[RPBE] Ni diffusion along the Σ5 (310)[001] symmetric tilt grain boundary in fcc Ag (remark: the same calculation in r2SCAN missed its lab check): migration barrier of the pair of substitutional Ni and a vacancy on Ag sites (along [001]) = 0.55 eV, migration barrier of the pair of substitutional Ni and a vacancy on Ag sites (along [1-30]) = 0.59 eV, migration barrier of the Ni interstitial or interstitialcy (along [001]) = 0.60 eV, migration barrier of the Ni interstitial or interstitialcy (along [1-30]) = 0.90 eV